Calculated properties

## orthorhombic ScSi (Cmcm), Si-rich by 0.2 at.%
r2SCAN + transition-state theory with r2SCAN vibrations results
remark: this method missed its lab check on diffusion in compounds; a lower path may exist
Arrhenius activation energy of the a-axis net-transport diffusion coefficient (not the tracer one) of Sc at 300 °C: 2.13 eV
log10 D_Sc (cm²/s) at 100 °C, ∥ a, net transport, not tracer: -34.2
log10 D_Sc (cm²/s) at 300 °C, ∥ a, net transport, not tracer: -24.2
log10 D_Sc (cm²/s) at 400 °C, ∥ a, net transport, not tracer: -21.4
pre-exponential factor of the net-transport (not tracer) diffusion coefficient of Sc along a: 4e-06 cm²/s
activation volume of the non-tracer, net-transport diffusivity of Sc in the [100] direction: 1.29 atomic volumes

## cubic Al2Sc (Fd-3m), Sc-rich by 0.2 at.%
RPBE + transition-state theory with r2SCAN vibrations results
remark: the same calculation in r2SCAN missed its lab check on diffusion in compounds; a lower path may exist
diffusion activation energy Q of Sc for net transport, not tracer diffusion, at 300 °C: 1.45 eV
log₁₀(D / cm² s⁻¹) for net Sc transport at 100 °C (non-tracer): -24.1
log₁₀(D / cm² s⁻¹) for net Sc transport at 300 °C (non-tracer): -17.3
log₁₀(D / cm² s⁻¹) for net Sc transport at 400 °C (non-tracer): -15.4